{"compound": "aluminum nitride (AlN)", "system": "interstitial carbon, net charge -2 e", "method": "HSE06 hybrid DFT", "remark": "from a small supercell, whose images affect the defect strongly", "distance between C and its 4th closest Al neighbour [angstrom]": 2.01, "C–Al stretching force constant for the 4th nearest Al atom [eV/Å²]": 6.1}